Relaxed structures from a DFT study of interstitial H near the interface of Si3N4 on Si(111)

They can include metastable forms and reference structures, such as a clean host or a free molecule. Learned potentials proposed many of the starting structures, and made any amorphous part.

A periodic cell (H51N166Si344, net moment 1 μB), relaxed in HSE06:
561
Lattice="11.5491 13.3358 0 -11.5491 13.3358 0 -0.9832 0.6514 26.3475" pbc="T T T"
Si 1.63 3.393 0.402
Si -4.099 6.499 0.449
Si -0.405 6.708 0.388
Si 3.665 6.955 0.461
Si 1.617 16.725 0.496
Si -4.111 19.838 0.456
Si -0.4 20.021 0.466
Si 1.784 10.186 0.646
Si 3.62 20.259 0.566
Si 1.681 5.715 0.733
Si -5.856 10.207 0.714
Si 5.691 10.207 0.716
Si -0.321 13.651 0.73
Si 11.234 13.666 0.728
Si -6.259 16.94 0.698
Si 5.291 16.937 0.701
Si 1.784 23.522 0.652
Si -8.061 13.534 0.766
Si 3.496 13.526 0.771
Si -2.22 10.234 0.932
Si -2.222 23.579 0.93
Si -2.189 3.392 0.982
Si -2.197 16.723 0.997
Si -4.057 13.522 1.149
Si 7.494 13.525 1.147
Si 1.651 19.024 1.186
Si -0.221 8.997 1.263
Si -0.228 22.337 1.259
Si -4.065 8.85 1.391
Si 7.483 8.854 1.392
Si -7.86 9.103 1.45
Si 3.683 9.097 1.446
Si -9.97 12.403 1.492
Si -6.082 12.411 1.546
Si 1.581 12.399 1.492
Si 5.473 12.407 1.549
Si -6.11 19.102 1.518
Si 5.46 19.099 1.525
Si -2.181 5.667 1.58
Si -8.064 15.745 1.556
Si 3.497 15.724 1.569
Si -4.278 15.816 1.608
Si 7.278 15.819 1.603
Si -2.214 19.002 1.594
Si -0.194 2.447 1.697
Si -0.216 15.75 1.718
Si -2.11 12.424 1.801
Si 9.443 12.435 1.8
H 1.695 5.639 2.387
Si -0.22 9.012 3.726
Si 1.675 19.029 3.668
Si -0.22 22.353 3.715
Si -4.094 8.982 3.794
Si 3.643 9.049 3.817
Si 7.454 8.984 3.795
Si 3.641 22.393 3.812
Si -2.182 5.721 3.929
Si -9.914 12.4 3.865
Si -6.06 12.415 3.888
Si 1.636 12.397 3.864
Si 5.489 12.413 3.89
Si -7.996 15.733 3.912
Si 3.563 15.728 3.914
Si -4.159 15.761 3.946
Si 7.398 15.762 3.941
Si -6.041 19.092 3.892
Si -2.193 19.051 3.933
Si 5.52 19.086 3.889
Si -0.229 2.391 4.016
Si -0.239 15.721 4.027
Si -2.117 12.394 4.082
Si 9.431 12.397 4.082
Si 1.679 5.694 4.157
Si 1.699 21.245 4.535
Si -2.144 7.954 4.629
Si 1.698 7.97 4.639
Si -7.972 11.275 4.612
Si -4.121 11.251 4.599
Si 3.577 11.271 4.612
Si 7.428 11.252 4.601
Si 3.574 17.96 4.633
Si -2.143 21.289 4.622
Si -6.019 7.958 4.677
Si 5.532 7.959 4.685
Si -0.209 11.212 4.689
Si -6.063 14.631 4.709
Si 1.678 14.595 4.745
Si 5.495 14.63 4.709
Si 9.345 14.649 4.746
Si -4.13 17.968 4.715
Si -0.225 17.968 4.655
Si 7.431 17.968 4.713
Si -0.211 24.549 4.685
Si -0.281 4.6 4.77
Si 3.631 4.588 4.753
Si -9.873 14.596 4.75
Si -2.213 14.645 4.751
Si 1.695 21.248 6.93
Si -2.168 7.942 6.994
Si 1.695 7.946 7.004
Si -6.032 7.958 7.03
Si 5.518 7.958 7.039
Si -7.957 11.277 6.956
Si -4.134 11.279 6.975
Si -0.232 11.275 7.032
Si 3.592 11.278 6.96
Si 7.413 11.279 6.975
Si -0.252 17.947 7.021
Si 3.589 17.94 7.021
Si -2.168 21.279 6.987
Si -0.233 24.609 7.025
Si -4.104 4.619 7.062
Si -0.29 4.589 7.105
Si -9.87 14.61 7.097
Si -6.035 14.628 7.064
Si -2.211 14.624 7.099
Si 1.68 14.611 7.09
Si 5.516 14.629 7.059
Si 9.34 14.623 7.099
Si -7.923 17.917 7.106
Si -4.106 17.955 7.063
Si -2.194 10.178 7.715
Si -2.195 23.513 7.713
Si 1.692 23.481 7.719
Si -4.11 6.844 7.796
Si -0.236 6.83 7.781
Si 3.612 6.813 7.824
Si -6.048 10.188 7.8
Si 1.692 10.174 7.766
Si 5.5 10.189 7.803
Si -11.81 13.514 7.845
Si -7.936 13.472 7.802
Si -0.261 13.518 7.844
Si 3.614 13.475 7.799
Si 3.606 20.148 7.802
Si -4.108 20.18 7.797
Si -0.231 20.165 7.76
Si -2.215 3.485 7.92
Si 1.657 3.506 7.876
Si -4.14 13.49 7.867
Si 7.41 13.49 7.865
Si -5.987 16.834 7.917
Si -2.185 16.84 7.867
Si 1.658 16.85 7.851
Si 5.532 16.853 7.863
Si -2.2 10.181 10.038
Si -2.199 23.516 10.035
Si 1.688 23.515 10.042
Si -4.134 6.829 10.145
Si -0.236 6.82 10.124
Si 1.688 10.198 10.077
Si -7.919 13.463 10.135
Si 3.631 13.467 10.133
Si -4.133 20.165 10.146
Si -0.233 20.154 10.108
Si 1.646 3.514 10.248
Si 3.628 6.787 10.189
Si -6.054 10.189 10.164
Si 5.495 10.19 10.167
Si -11.805 13.551 10.217
Si -0.256 13.556 10.216
Si -2.202 16.814 10.246
Si 1.646 16.856 10.228
Si 3.624 20.122 10.171
Si -2.22 3.467 10.282
Si -4.149 13.483 10.263
Si 7.399 13.484 10.262
Si -5.964 16.838 10.287
Si 5.567 16.848 10.251
Si -0.254 9.082 10.723
Si -0.253 22.414 10.715
Si -7.99 9.025 10.837
Si 3.56 9.028 10.847
Si -4.103 9.066 10.839
Si -7.933 15.692 10.845
Si 3.611 15.698 10.836
Si -4.102 22.403 10.838
Si -2.196 5.737 10.881
Si -9.856 12.394 10.878
Si -2.175 12.368 10.884
Si 1.694 12.411 10.894
Si 9.373 12.367 10.885
Si -2.191 19.075 10.874
Si 1.683 5.755 11.021
Si 1.683 19.092 11.013
Si -0.279 2.438 11.136
Si -6.075 12.362 11.114
Si 5.474 12.364 11.113
Si -0.276 15.781 11.123
Si -5.994 19.061 11.122
Si 5.549 19.062 11.11
Si -4.089 15.677 11.184
Si 7.434 15.678 11.184
Si -0.29 9.084 13.008
Si -0.287 22.418 13.003
Si -7.944 15.689 13.14
Si 3.603 15.694 13.134
Si -2.2 5.804 13.198
Si 3.47 9.049 13.157
Si -4.158 9.083 13.157
Si -2.174 12.348 13.206
Si 9.376 12.345 13.206
Si -9.883 12.453 13.214
Si 1.666 12.463 13.224
Si -2.198 19.139 13.193
Si -4.156 22.42 13.155
Si 3.468 22.383 13.15
Si 1.77 5.806 13.408
Si 1.77 19.143 13.402
Si -0.299 2.569 13.57
Si -6.153 12.322 13.551
Si 5.396 12.324 13.55
Si -0.3 15.91 13.56
Si -5.953 19.074 13.564
Si 5.593 19.074 13.555
Si -4.075 15.638 13.651
Si 7.461 15.638 13.651
Si -2.192 8.045 13.879
Si -0.204 11.259 13.888
Si -2.19 21.381 13.876
Si -0.203 24.591 13.889
Si -6.121 8.095 13.999
Si 5.432 8.096 14.002
Si -4.104 11.251 14.014
Si 7.445 11.251 14.014
Si -9.88 14.702 14.037
Si 1.666 14.711 14.037
Si 1.521 8.066 14.075
Si -7.904 17.819 14.092
Si 3.644 17.821 14.091
Si 1.521 21.401 14.074
Si -0.258 5.034 14.209
Si -8.164 11.123 14.173
Si 3.385 11.127 14.172
Si -0.257 18.372 14.206
Si -3.918 4.652 14.34
Si -2.016 14.402 14.299
Si 9.529 14.399 14.3
Si -6.225 14.553 14.343
Si 5.317 14.554 14.344
Si -3.913 17.988 14.343
H -3.921 11.055 15.484
H 7.627 11.055 15.484
N -1.88 8.22 15.595
N -6.167 8.706 15.619
N 5.391 8.718 15.617
N 0.144 11.227 15.624
N -1.878 21.555 15.594
N 0.145 24.559 15.626
N -9.582 14.779 15.742
N 1.958 14.796 15.742
N -8.01 17.211 15.693
N 3.538 17.218 15.693
N -0.553 5.873 15.819
N 1.028 8.435 15.793
N -8.552 10.453 15.812
N 2.997 10.457 15.811
H -4.437 15.468 15.804
H 7.101 15.47 15.801
N -0.55 19.208 15.818
N 1.029 21.768 15.793
N -1.707 13.584 15.856
N 9.84 13.576 15.856
N -3.458 4.798 16.032
H -2.186 9.113 15.967
N -3.453 18.132 16.035
H -2.184 22.449 15.965
N -6.758 14.571 16.071
N 4.782 14.572 16.071
H -5.407 8.374 16.206
H 6.157 8.398 16.202
Si -0.431 7.618 16.309
Si 1.324 10.11 16.315
Si -8.197 15.575 16.311
Si 3.347 15.583 16.311
Si -0.43 20.952 16.31
Si 1.325 23.442 16.319
H -10.013 14.119 16.391
H 1.532 14.129 16.388
Si -1.838 5.01 16.641
Si -7.25 9.575 16.626
Si 4.301 9.58 16.622
Si -1.832 18.344 16.643
H -0.295 3.192 16.677
Si -0.588 12.398 16.659
H -0.29 16.524 16.679
Si -0.588 25.729 16.662
N -4.376 15.572 16.814
N 7.164 15.575 16.811
N -1.269 3.394 16.857
N -1.263 16.73 16.863
Si -2.786 13.367 17.198
Si 8.761 13.36 17.198
N -4.506 13.011 17.272
N 7.041 13.01 17.271
Si -4.434 17.267 17.263
Si 7.109 17.269 17.26
Si -7.512 17.722 17.281
Si 4.034 17.729 17.283
Si -5.598 14.485 17.38
Si 5.945 14.487 17.378
H 3.24 7.628 17.503
H -3.367 7.894 17.534
N -5.907 17.937 17.507
N 5.638 17.943 17.508
H 3.234 20.963 17.512
H -3.365 21.226 17.537
H -8.033 12.42 17.577
H 3.515 12.424 17.569
H 2.008 5.422 17.666
N -6.33 10.57 17.679
N 5.221 10.573 17.676
N -1.884 11.912 17.662
N -10.903 13.051 17.733
N 0.646 13.057 17.728
H 2.006 18.768 17.672
N -1.884 25.242 17.666
N 3.667 8.506 17.783
N 3.663 21.841 17.791
N -8.281 16.206 17.891
N 3.264 16.212 17.892
N 2.946 5.524 18.034
N -0.71 8.161 18.038
N 0.991 10.406 18.014
Si -4.936 11.504 18.038
Si 6.614 11.505 18.04
N 2.944 18.866 18.04
N -0.708 21.494 18.042
N 0.992 23.735 18.02
N -1.985 5.819 18.155
H -11.25 13.877 18.212
H 0.297 13.882 18.207
N -1.98 19.153 18.157
Si -1.905 2.711 18.284
Si -1.899 16.05 18.291
Si -2.276 7.446 18.391
N -2.158 14.376 18.436
N 9.385 14.373 18.432
Si -2.274 20.778 18.395
N -3.698 10.361 18.526
N 7.85 10.36 18.531
N -8.33 12.151 18.508
N 3.219 12.156 18.5
N -3.372 3.611 18.638
N -3.368 16.948 18.644
Si -9.995 11.931 18.709
Si 1.554 11.938 18.703
H -1.517 5.375 18.935
H -1.499 18.712 18.931
Si 0.085 9.345 19.028
N -6.41 14.765 19.017
N 5.133 14.768 19.015
Si 0.088 22.674 19.037
Si -2.308 11.218 19.133
Si -2.306 24.549 19.139
H 0.142 3.52 19.157
Si -7.096 11.153 19.177
Si 4.452 11.158 19.17
H 0.148 16.856 19.166
Si -7.11 8.38 19.299
Si 4.443 8.381 19.291
N -0.595 2.884 19.428
N -5.419 8.113 19.371
N -0.594 16.227 19.439
N -5.417 21.447 19.374
N -5.661 12.061 19.482
N 5.885 12.064 19.483
H -4.215 14.421 19.541
H 7.327 14.412 19.535
Si -7.775 15.888 19.451
Si 3.767 15.893 19.453
Si 3.085 5.573 19.743
Si -4.203 9.253 19.673
Si 3.083 18.912 19.749
Si -4.201 22.587 19.678
Si -2.858 14.004 19.942
Si 8.686 14 19.939
H -9.903 15.088 19.915
H 1.64 15.088 19.924
N -3.072 7.783 19.99
N -1.203 10.164 19.995
N -3.072 21.115 19.994
N -1.204 23.49 20.005
N 3.709 7.125 20.134
N 3.709 20.461 20.149
Si -3.755 4.173 20.172
Si -5.961 13.578 20.169
Si 5.584 13.582 20.167
Si -3.753 17.509 20.177
N -4.935 5.413 20.293
N 1.18 9.002 20.338
N -7.422 9.811 20.265
N 4.128 9.815 20.253
N -2.957 12.328 20.31
N 8.592 12.326 20.313
N -7.478 17.494 20.271
N 4.07 17.496 20.271
N -4.934 18.748 20.296
N -10.037 11.958 20.442
N 1.511 11.966 20.436
N 1.183 22.332 20.352
N 1.534 6.102 20.531
Si -4.714 7.014 20.468
N -9.095 15.303 20.491
N 2.446 15.318 20.497
N 1.533 19.439 20.541
Si -4.715 20.349 20.474
Si 2.203 7.69 20.807
H -2.468 7.893 20.81
Si 2.205 21.021 20.831
H -2.466 21.221 20.813
N -2.258 4.519 20.924
N -2.262 17.856 20.939
Si -1.176 3.149 20.998
Si -1.173 16.49 21.011
N 9.169 15.148 21.148
N -4.345 9.934 21.21
N 7.204 9.932 21.214
N -2.375 15.15 21.157
N -4.773 16.569 21.23
N 6.775 16.571 21.227
Si -6.036 17.746 21.223
Si 5.511 17.747 21.22
N -7.169 12.95 21.264
N 4.373 12.963 21.262
Si 1.367 10.484 21.36
Si 1.362 23.815 21.37
Si -8.773 12.501 21.613
Si 2.769 12.515 21.611
N -4.971 13.984 21.565
N 6.575 13.986 21.562
Si -3.807 11.546 21.706
Si 7.74 11.545 21.709
N 0.342 3.907 21.777
Si -1.331 10.112 21.769
N 0.335 17.248 21.791
Si -1.336 23.435 21.783
Si 0.676 5.569 21.905
Si 0.666 18.908 21.907
Si -7.78 9.643 22.031
Si 3.772 9.654 22.014
Si -3.934 15.294 21.971
Si 7.612 15.295 21.967
N -5.015 7.353 22.14
N -5.016 20.687 22.147
Si -9.463 15.275 22.199
Si 2.08 15.299 22.209
N 2.725 8.276 22.343
N -8.807 10.928 22.334
N 2.746 10.939 22.324
N 2.724 21.594 22.378
Si -2.114 5.03 22.515
N -0.832 6.197 22.517
Si -4.945 8.975 22.538
N 0.152 10.445 22.506
Si -2.114 18.372 22.528
N -0.837 19.541 22.527
Si -4.946 22.31 22.543
N 0.148 23.769 22.517
N -2.425 11.17 22.592
Si -6.053 13.135 22.569
Si 5.491 13.14 22.566
N -2.429 24.5 22.598
N -1.931 8.703 22.725
N -9.104 13.665 22.767
N 2.43 13.679 22.766
N -1.938 22.032 22.757
N -6.352 18.315 22.871
N 5.191 18.318 22.866
N -5.013 11.887 23
N 6.53 11.89 22.999
H 2.625 5.502 23.091
N -6.467 9.55 23.061
N 5.078 9.553 23.056
N -10.958 15.212 23.149
H 2.602 18.819 23.117
N 0.609 15.26 23.194
N -3.494 5.494 23.303
N 1.706 5.898 23.275
N -8.216 16.02 23.252
N 3.338 16.029 23.253
N -3.485 18.846 23.325
N 1.683 19.22 23.289
N -1.598 3.595 23.381
Si -5.089 6.107 23.379
N -1.594 16.946 23.404
Si -5.084 19.444 23.392
Si 0.097 3.481 23.455
Si 0.103 16.861 23.493
Si -1.065 7.483 23.62
Si 1.989 7.56 23.741
N -3.733 15.24 23.669
N 7.812 15.236 23.665
Si -1.066 20.811 23.655
Si -2.639 9.916 23.771
Si 1.97 20.879 23.776
Si -2.646 23.256 23.786
N -6.574 13.903 24.012
N 4.967 13.907 24.01
Si -8.24 14.405 24.026
Si 3.302 14.414 24.027
Si -7.15 17.181 24
Si 4.401 17.187 24.003
N 0.431 8.209 24.105
N -4.256 9.531 24.068
Si -5.596 10.651 24.065
Si 5.945 10.656 24.063
N 0.424 21.544 24.137
N -4.264 22.871 24.075
Si 0.19 9.945 24.162
Si 0.185 23.279 24.175
Si -2.422 2.665 24.577
Si -5.184 14.86 24.562
Si 6.361 14.86 24.559
Si -2.419 16.005 24.589
H 3.929 8.143 24.839
N -1.378 10.151 24.894
Si -10.96 15.009 24.864
Si 0.596 15.051 24.901
N -5.947 16.313 24.881
N 5.606 16.318 24.878
N -1.383 23.498 24.907
Si -3.197 5.705 24.98
H -9.536 11.201 24.958
H 2.017 11.198 24.955
Si -3.188 19.037 25.007
H 3.896 21.324 24.961
N 0.649 3.441 25.108
N -4.816 6.444 25.144
N -1.908 6.91 25.078
N 3.04 7.721 25.087
N -1.862 20.209 25.135
H -6.586 12.248 25.217
H 4.944 12.247 25.215
N 0.637 16.827 25.165
H -5.267 16.99 25.222
H 6.289 16.992 25.217
N -4.809 19.785 25.157
N 2.964 20.986 25.171
N -1.195 1.461 25.342
N 1.128 10.826 25.26
H -1.421 11.073 25.309
H -8.14 18.918 25.304
H 3.389 18.908 25.32
N 1.125 24.167 25.266
H -1.422 24.424 25.312
N -6.47 11.248 25.381
N 5.067 11.247 25.38
N -9.385 14.309 25.373
N 2.168 14.33 25.384
N -1.19 14.809 25.354
N -7.662 18.03 25.386
N 3.887 18.03 25.392
N -2.991 4.042 25.581
H -3.875 13.325 25.611
H 7.671 13.325 25.608
N -3.001 17.371 25.597
H -3.389 11.267 25.841
H 8.148 11.275 25.84
N -4.47 14.102 25.867
N 7.075 14.101 25.863
